Calculated properties

bare Cu(111) against SiOCH (modelled by methylated amorphous SiO₂ with 2.8 Si-CH₃ and 1.4 OH per nm²), initial uptake of (ethylcyclopentadienyl)(pyrrolyl)ruthenium after the inhibitor bis(dimethylamino)dimethylsilane (100 Pa; a layer with a one-molecule gap in each cell wherever it stays, which leaves SiOCH with none), under 10 Pa of precursor / transition-state theory on optB88-vdW//r2SCAN+rVV10 (no better than guessing on published processes) (remark: r2SCAN+rVV10 missed its lab check on sticking probabilities; first steps on ideal surfaces, not a film's selectivity; one patch of a glass that a learned potential made; the limits are for a further step that takes 1 s or no time; the slab may have a lower form; this approach missed its lab check on selectivity; uptake on Cu(111) may be too high) / log10 uptake-rate ratio, Cu(111) over SiOCH, at 150 °C (lower bound) 2.9 / log10 uptake-rate ratio, Cu(111) over SiOCH, at 250 °C (lower bound) 0.7 / log10 uptake-rate ratio, Cu(111) over SiOCH, at 350 °C (lower bound) 0.0 / upper bound on log10 of the uptake-rate ratio, Cu(111) to SiOCH, at 150 °C 10.0 / upper bound on log10 of the uptake-rate ratio, Cu(111) to SiOCH, at 250 °C 4.6 / upper bound on log10 of the uptake-rate ratio, Cu(111) to SiOCH, at 350 °C 3.3